Calculated properties

Compound & Case & Functional & Wavenumber of the lowest-lying optical phonon at the Brillouin zone centre (negative if imaginary) [1/cm] \\
\hline
α-tungsten hexachloride & pressure: 4 GPa & HSE06+D3 & 96.28 \\